First-principles data

HSE12s run on Hf2S in P63/mmc, Re_{Hf} defect, 1 of 16 replaced finished: density of states within about 0.4 eV of the Fermi level = 0.243 states/eV per atom
hybrid DFT (HSE06) run on MnAl in P4/mmm, (101) surface plane, d_slab = 12.8 Å finished: calculated band gap = 0.0 eV
DFT (r2SCAN) run on HfTaNbWC4 in Cm finished: volume = 11 Å³ per atom
optPBE-vdW run on PbTe3 in P4/nmm, (100) surface plane, d_slab = 8.9 Å finished: work function = 4.7 eV
r2SCAN+rVV10 run on güggenite (MgCu2O3), F_{O} defect (5-fold site), 8.33% F substitution finished: density of states within about 0.4 eV of the Fermi level = 0.380 states/eV per atom
mBEEF run on Y2Rh5P2 in P4/mmm finished: density of states within about 0.4 eV of the Fermi level = 0.435 states/eV per atom
DFT (r2SCAN) run on TaNb3Pt4Si4 in Pm finished: mean distance from Nb to its 13 nearest neighbours = 2.901 Å, mean distance from Ta to its 13 nearest neighbours = 2.898 Å
hybrid DFT (HSE06) run on Hg4Zn2Se3Te3 in Pm, Au_{Hg} defect (site 4 of 4), 1 of 8 replaced (remark: doubtful) finished: net spin moment of the cell = 0.000 μB, largest spin moment on one atom = 0.000 μB
hybrid DFT (HSE06) run on In4AlAs3Sb2 in P1, Hf_{In} defect (site 2 of 4), 1 of 12 replaced (remark: doubtful: the moment doesn't fit the electron count, so bands are partly filled on this k-mesh) finished: calculated widest gap near the Fermi level = 0.660 eV, calculated gap between filled and empty levels = 0.000 eV, net spin moment of the cell = 0.500 μB, largest spin moment on one atom = 0.194 μB
SG4 run on AuTlBr4 in C2/m, free-standing 2D crystal, 1 layer thick finished: calculated smallest direct gap = 1.021 eV
hybrid DFT (HSE06) run on WIr, film with its surfaces parallel to the (110) planes, film thickness ~8 Å, {100}-oriented with respect to the parent cubic axes, Co in place of the outermost Ir finished: magnetic moment = 0.3 μB per atom
DFT (PBEsol) run on Y8Bi3SbTe4 in R-3m, Br substituting for Te (site 1 of 2), 1 in 8 finished: substitution energy = 0.6 eV
hybrid DFT (HSE06) run on La3Rh9P2 in P-3m1, neutral V_{P} defect, periodic cell with 28 atoms finished: density of states within about 0.4 eV of the Fermi level = 0.614 states/eV per atom
DFT (PBEsol) run on Mg6AuGa in I4/mmm, (100) surface plane, d_slab = 4.9 Å (remark: doubtful) finished: density of states within about 0.2 eV of the Fermi level = 0.416 states/eV per atom
hybrid DFT (HSE06) run on Mg4ZrAg5 in P4/mmm, (110) surface plane, d_slab = 8.9 Å (remark: doubtful) finished: density of states within about 0.2 eV of the Fermi level = 0.497 states/eV per atom
DFT (r2SCAN) run on RbKBi2O4 in C2, (100) surface plane, d_slab = 13.1 Å finished: calculated smallest direct gap = 2.402 eV